DFT results

- beta-dichromium nitride, substitutional Ti impurity at the Cr site, 1 of 18 replaced: vdW-DF-cx (remark: doubtful: it includes the strain energy of another functional's geometry) substitution energy -1.56 eV